Compound, Space group, Case, Method, Remark, Result
Pb2Cd2SnS5, R-3m, "N substituting for S (next to 3 Cd and 3 Pb), 1 in 20", r2SCAN, -, lattice constant a 3.997 Å; lattice constant c 50.40 Å; mean distance from the doped site to its 6 nearest neighbours 2.617 Å; change in volume per atom -0.977 %
Al2CoTa, P4/mmm, "(110) face, film thickness 6.0 Å", LDA, -, magnetic moment 0.09 μB/atom
CuGa2V, P4/mmm, "Ga_V^0 defect, 32 atoms per supercell, pure elements as reference", PBEsol, -, formation energy 2.29 eV
ZrPd6In, P4/mmm, "Hf substituting for Zr, 1 in 4", r2SCAN, "doubtful: the average over energy may be far from the value at the Fermi level itself, and can even change the other way", density of states within about 0.4 eV of the Fermi level 0.395 states/eV per atom
CaCu2P2Sr, P-3m1, "(11-20) face, film thickness 6.0 Å", PBEsol, -, electron affinity 3.46 eV
Zr3Ta2C5, C2/m, -, PBEsol, -, density of states within about 0.4 eV of the Fermi level 0.262 states/eV per atom
pyrite-type O2Pb, -, "Pt_Pb defect, 1 out of 8", PBEsol, -, substitution energy 0.94 eV
AsSc5Te5, C2/m, "(100) face, film thickness 18.1 Å", HSE06, -, calculated band gap 0.00 eV
In3Ni2, P-3m1, "Ta_In defect (6-fold site), 1 out of 18", r2SCAN, doubtful, substitution energy 0.85 eV
Ag2O6TeZn2, C2/m, "(010) face, film thickness 13.8 Å", N12-SX, -, calculated band gap 2.19 eV
Ba2NbO6Ti, Fm-3m, "Pt_Ti defect, 1 out of 4", PBEsol, doubtful, density of states within about 0.4 eV of the Fermi level 0.213 states/eV per atom
HfMoSi4Ti4, P4/m, -, PBEsol, -, volume 15.0 Å³/atom